Calculated properties

DFT-r2SCAN gives a sheet of Sn3Te2S4 a highest zone-centre vibration of the computed cell of 320.4 cm⁻¹.
PET-OMat-S (machine-learned potential) predicts that BiIn2Sb3 (P-6m2) has a highest zone-centre vibration of the computed cell of 98.46 cm⁻¹.
MACE-MPA-0+D3(BJ) (machine-learned potential) gives Zn3Mg3Se5O (R32) a highest zone-centre vibration of the computed cell of 524.6 cm⁻¹.
MACE-MPA-0 (machine-learned potential) gives Ni2TiTaSr2As4 (C222) a highest zone-centre vibration of the computed cell of 242.3 cm⁻¹ and an energy of mixing from SrTaNiAs2 and SrTiNiAs2 in the I-4m2 structure of 1.714 meV/atom.